DFT results

[HSE06] ferroelectric orthorhombic HfO2, Al on the Hf site complexed with Y on the Hf site, charge -1, spin 1/2, about C1 symmetry, nucleus: O with 1 Al at 1.90 Å, 1 Hf at 2.29 Å and 1 Y at 2.56 Å, with the most spin (remark: this charge is never the stable one; the electron may be partly the host's own): a_iso(¹⁷O) = -51.7 MHz, ¹⁷O anisotropic HFCC A_aniso (A∥ = A_iso + 2A_aniso) = -109 MHz, nuclear quadrupole coupling constant of ¹⁷O = -11.5 MHz, quadrupolar asymmetry parameter ηQ = 0.48, Voronoi spin population of the atom = 0.708 electrons, PAW-sphere s spin population of the atom = 0.012 electrons
[r²SCAN on HSE06 geometries] α-Al2O3, Ca on the Al site complexed with F on the O site, charge +2, spin 1, about C1 symmetry, nucleus: O with 4 Al at 1.88 to 2.15 Å and 1 O at 2.13 Å, with the most spin (remark: in a test radical the isotropic part was over 25% off the all-electron value): a_iso(¹⁷O) = -38.0 MHz, ¹⁷O anisotropic HFCC A_aniso (A∥ = A_iso + 2A_aniso) = -36.0 MHz
[HSE06] monoclinic ZrO2, La on the Zr site complexed with Ta on the Zr site, charge -1, spin 1/2, about C1 symmetry, nucleus: O with 1 Ta at 2.04 Å and 2 Zr at 2.10 to 2.15 Å, 2.04 Å from the atom with the most spin: a_iso(¹⁷O) = 3.88 MHz, ¹⁷O anisotropic HFCC A_aniso (A∥ = A_iso + 2A_aniso) = -2.91 MHz, nuclear quadrupole coupling constant of ¹⁷O = -1.77 MHz, quadrupolar asymmetry parameter ηQ = 0.72, Voronoi spin population of the atom = 0.031 electrons, PAW-sphere s spin population of the atom = -0.001 electrons